Computed values

Crystal & Symmetry & System & Method & Remark & Specific surface energy [J/m2] \\
\hline
BaGaAl & P6̄m2, No. 187 & (112̄0) surface, 17.7 Å film & PBEsol+D3(BJ) & doubtful: it includes the strain energy of another functional's geometry & 1.11 \\
Zr₅VRu₄ & P4/mmm, No. 123 & (110) surface, 4.6 Å film & HISS & not the ground state; doubtful: it includes the strain energy of another functional's geometry & 2.26 \\
CrPt & P4/mmm & (101) surface, 10.8 Å film & DFT-PBEsol & not the ground state; doubtful & 2.14 \\
PdSeI₂ & P1̄, No. 2 & (010) surface, 19.0 Å film & DFT-r2SCAN & doubtful: it includes the strain energy of another functional's geometry & 0.39 \\
CaP₄ & P2₁/c, No. 14 & (010) surface, 12.9 Å film & DFT-r2SCAN & - & 0.82 \\
dinickel silicide (Ni₂Si) & P4/nmm, No. 129 & (100) surface, 8.5 Å film & MS1 & doubtful: it includes the strain energy of another functional's geometry & 2.07 \\
LaZn3Al & I4mm & (100) surface, 4.3 Å film & DFT-PBEsol & - & 1.28 \\
SnSeTe & Pnma, No. 62 & (010) surface, 8.1 Å film & HSEsol & doubtful: it includes the strain energy of another functional's geometry & 0.23 \\
Pd₅Au₄Ag₂ & P1̄, No. 2 & (100) surface, 9.5 Å film & DFT-PBEsol & - & 1.74 \\
LuPb₂ & I4/mmm, No. 139 & (110) surface, 10.9 Å film & DFT-r2SCAN & - & 0.65 \\
YNiAl₂ & Cmmm, No. 65 & (100) surface, 10.4 Å film & DFT-r2SCAN & - & 1.64 \\
CaMnAsH & P4/nmm, No. 129 & (100) surface, 3.8 Å film & DFT-HSE06 & doubtful: it includes the strain energy of another functional's geometry & 0.76 \\
Ra₂Sn & Fm3̄m, No. 225 & (311) surface, 10.2 Å film & DFT-r2SCAN & - & 0.54 \\
Pt₂NiCuAl₆ & P3m1, No. 156 & (112̄0) surface, 4.1 Å film & DFT-PBEsol & - & 1.60 \\
PtSi & I4/mcm & (101) surface, 8.0 Å film & r2SCAN+SOC & doubtful: it includes the strain energy of another functional's geometry & 1.54 \\
VCoNi₂Si₅ & Imm2, No. 44 & (100) surface, 5.7 Å film & r2SCAN+rVV10 & - & 2.12 \\